ErY2CuO6 (space group P-1), neutral Va(O) center; DFT-r2SCAN (remark: 4f moments left out); total magnetic moment change ΔM upon vacancy formation: 2 Bohr magnetons
YHg2 (space group P6/mmm), face: (0 0 1); a learned potential, on slabs that it relaxed and DFT didn't; area-weighted surface energy of the Wulff shape (MLIP-relaxed slabs, no DFT relaxation): 1.20 J m⁻²; area fraction of the dominant facet family in the Wulff shape (MLIP-relaxed slabs, no DFT relaxation): 53 %; flatness of the Wulff construction from slabs optimized with a machine-learned interatomic potential and not with DFT: 1.27; Wulff shape elongation (MLIP-relaxed slabs, no DFT relaxation): 1; Wulff shape sphericity (MLIP-relaxed slabs, no DFT relaxation): 0.96; area fraction of {001} facets in the Wulff shape (MLIP-relaxed slabs, no DFT relaxation): 0.00 %
CuCd2InSe4 (space group I-42m), neutral Va(Cd) center; r2SCAN+rVV10 with the RPA's correction; formation energy of a neutral Cd vacancy including the random phase approximation correction: 2.44 eV
MnW7O24 (space group P-1); r2SCAN+U (remark: the magnetic order is undecided); largest site-resolved magnetic moment: 2.35 Bohr magnetons; magnetization: 0.00 T; lowest energy among non-FM spin configurations, referenced to FM: 0.0 meV per magnetic atom
ordered Ba0.2Sr0.8Te (space group C2/m); DFT-HSE06; ΔHf: -1.97 eV/atom
Th2BiSe (space group R-3m); r2SCAN+rVV10; G-modulus: 33 GPa; Young's modulus of elasticity: 89 GPa
Cd3TeSe2 (space group P3m1); r2SCAN+rVV10; density: 5.67 g/cm³; energy above the convex hull of competing phases: 17 meV per atom; cohesive energy Ec: 2.62 eV/atom
Ni3P (space group Pnma), (110) face, spin polarization neglected; r2SCAN+rVV10; vacuum work function: 5.00 eV
Cs4Mg3H10 (space group I4/mmm); DFT-HSE06; calculated energy gap: 3.41 eV
NbP (space group P63/mmc), (11-24) face; DFT-r2SCAN; γ_surf: 1.08 J m⁻²
Cs3InO3 (space group P21/c); DFT-HSE06; V/N: 25.6 Å³ per atom
Pb2Al3O6 (space group C2/c); DFT-r2SCAN; density: 6.56 g/cm³; energy above the convex hull of competing phases: 144 meV per atom; cohesive energy Ec: 5.49 eV/atom; density of states at the Fermi level: 0.13 per eV per atom
In31MoSe40S8 (space group P1); r2SCAN+rVV10; ΔHf: -0.62 eV/atom
Ru9Pt8Cu6Au4 (space group Cm); DFT-r2SCAN; incompressibility: 230 GPa
Ba3ScRhAsO4 (space group P4/nmm); r2SCAN+rVV10; density: 6.25 g/cm³; cohesive energy Ec: 5.81 eV/atom; density of states at the Fermi level: 0.182 per eV per atom
Na17BaMg18RhBi17 (space group Cm); r2SCAN+rVV10; ΔHf: -0.49 eV/atom